{"formula": "triclinic Fe2P2N3Br3", "sg": "P1", "xc": "GW (G0W0 from r2SCAN)", "remark": "doubtful", "calculated bandgap energy [eV]": 0.6}
{"formula": "LaRuPb", "sg": "P4/nmm", "xc": "HSE06", "electronic density of states near the Fermi level (within about 0.2 eV) [states/eV per atom]": 0.772, "G_H [GPa]": 28.82, "Young's modulus (Voigt–Reuss–Hill average) [GPa]": 75.52, "c11 [GPa]": 136.9, "c12 [GPa]": 64.56, "c13 [GPa]": 29.14}
{"formula": "orthorhombic SrNi2Ga2", "sg": "Fddd", "xc": "MACE-MPA-0 (machine-learned potential)", "bulk elastic modulus [GPa]": 59}
{"formula": "trigonal Zr4SnS7Se3", "sg": "P3m1", "xc": "rev-vdW-DF2", "average electron effective mass [m_e]": 0.49}